{"formula": "4H-SiC", "sg": "P63mc", "case": "interstitial Ti, 4H polytype, charge +2, 2 unpaired electrons, no free-carrier scattering, 1e20 defects/cm³", "xc": "PBEsol (partly with r2SCAN force constants) + T-matrix and Boltzmann transport", "remark": "the same calculation in r2SCAN missed its lab check on dopants that give free carriers; the defect's scattering is probably a little low; leaves out scattering by the defect's spin or reorientation; from a small supercell, whose images affect the defect strongly; the force constants are rough", "in-plane (⊥ c) lattice thermal conductivity at 300 K [W/mK]": 214, "phonon thermal conductivity parallel to the c-axis at T = 300 K [W/mK]": 183}
{"formula": "monoclinic HfO2", "case": "Mg_{i} defect, q = +2, without scattering by free carriers, defect density 1e20 cm^-3, a < b < c setting", "xc": "r2SCAN + T-matrix and Boltzmann transport", "remark": "this method missed its lab check on dopants that give free carriers; the defect's scattering is probably a little low; the host's anharmonic force constants fit less well than usual", "lattice thermal conductivity along the a axis at 300 K [W/mK]": 10.9, "κ_L along b at 300 K [W/mK]": 11.8, "κ_ph (⊥ ab, T = 300 K) [W/mK]": 9.31}
{"formula": "ZnInGaO4", "sg": "R3m", "case": "H on O's site, ordered model, (1 Ga + 3 Zn)-coordinated O site, charge +1, no free-carrier scattering, 1e20 defects/cm³", "xc": "PBEsol (partly with r2SCAN force constants) + T-matrix and Boltzmann transport", "remark": "the same calculation in r2SCAN missed its lab check on dopants that give free carriers; the defect's scattering is probably a little low; the real, disordered material conducts heat much less well", "phonon thermal conductivity parallel to the c-axis at T = 300 K [W/mK]": 14.9}